Simulation summary

a free-standing (110) film of 4 cation layers cut from polar orthorhombic (Pca21) HfO2, polar axis c, bare / r2SCAN+rVV10 (remark: not checked against measurements; the k-mesh can miss a band edge) / VBM depth below the mean vacuum level of the two faces 6.03 eV / electron affinity E_vac − EC (avg. of both sides) 1.73 eV / calculated bandgap energy (counting any surface states) 4.3 eV
M-phase (P21/c) ZrO₂ (001) film with 4 layers of metal ions and vacuum on both sides, pristine surface / r2SCAN+rVV10 (remark: not checked against measurements; the k-mesh can miss a band edge) / VBM depth below the mean vacuum level of the two faces 7.34 eV / electron affinity E_vac − EC (avg. of both sides) 3.37 eV / calculated bandgap energy (counting any surface states) 4.0 eV
a free-standing (011) film of 8 cation layers cut from polar orthorhombic (Pca21) Hf0.5Zr0.5O2, polar axis c, Hf and Zr in alternate planes, at +3% biaxial strain, with 1 × (OH⁻ added on the positive face and H⁺ added on the negative face) per 40 Å² cell / r2SCAN+rVV10 (remark: not checked against measurements; sensitive to the arrangement of H; the k-mesh can miss a band edge) / IE (positive polar face) 7.11 eV / IP on the negative side of the polarization 5.34 eV / Eea (positively polarised face) 3.50 eV / electron affinity χ of the negatively poled surface 1.74 eV / calculated bandgap energy (counting any surface states) 3.6 eV
free-standing θ-Al₂O₃(001) slab (C2/m) with 6 cation layers, planes indexed in a 11.8 × 2.9 × 5.6 Å lattice, (2×1) surface mesh, loading of 2 NH₃/34 Å² on each face / one-shot HSE06 on r2SCAN+rVV10 orbitals and geometries (remark: this method missed its lab check; sensitive to the arrangement of H; the k-mesh can miss a band edge) / ionization energy from the bulk VBM averaged over both surfaces 6.97 eV
anatase TiO₂ (112) (bulk I41/amd, free-standing slab, 6 cation layers), O → 2 F substitution, 1 per 29 Å² on each side / r2SCAN+rVV10 (remark: the same calculation in HSE06 missed its lab check; the k-mesh can miss a band edge) / ionization energy from the bulk VBM averaged over both surfaces 8.78 eV